| Formula | Space group | Case | Method | Remark | Result |
|---|---|---|---|---|---|
| B1 hafnium(IV) carbide(100) slab | - | - | r²SCAN | on (100), next to C and Hf | barrier to splitting adsorbed H2 in r2SCAN 0.63 eV; barrier to splitting gaseous H2 in r2SCAN 0.49 eV; energy of H2's fragments side by side in r2SCAN 0.28 eV; transition-state energy for splitting H2 in r2SCAN 0.49 eV |
| Ca1 O4 Y2 | Cmcm | - | r²SCAN | - | shear modulus 53 GPa; Young's modulus 139 GPa |
| Ni3 O4 | Cmmm | - | r2SCAN, with faces that a learned potential relaxed and DFT didn't | - | formation energy of a 5 nm particle, from slabs that a learned potential relaxed and DFT didn't -1.002 eV per atom |
| Al1 O4 Sc1 Zn1 | Cmcm | - | the study of doping limits (r2SCAN, against HSE06's band edges) | - | n-type doping limit below the conduction-band bottom 1.23 eV; p-type doping limit above the valence-band top 1.07 eV |
| pyrochlore Y2Ti2O7 | Fd-3m | - | evGW0 from r2SCAN | - | least direct gap by evGW0 5.29 eV |
| Co2 O6 Sr3 | R-3c | - | r²SCAN | - | density 5.72 g/cm³; energy above competing phases 1 meV/atom; cohesive energy 5.19 eV/atom |
| Al8 Pd1 Sc2 | P4/mmm | neutral scandium vacancy (VSc) | r²SCAN | - | change of the net moment by a vacancy 0.00 μB |
| PrBi2AuO4 | P4/mmm | - | G0W0@r2SCAN | 4f levels left out | theoretical band gap by G0W0 1.80 eV |